{"formula": "bare m-HfO2(-111) surface", "case": "surface O atom (bonded to 3 Hf, and to Hf of the adsorbate; 0.3 Å below the adsorbate-free surface's top heavy atom) beside intact adsorbed HfI4, coverage 0.76 per nm²", "xc": "r2SCAN+rVV10", "shortest bond length O-Hf [Å]": 2.10, "longest bond length O-Hf [Å]": 2.75, "bond length O-Hf (to the adsorbate) [Å]": 2.10}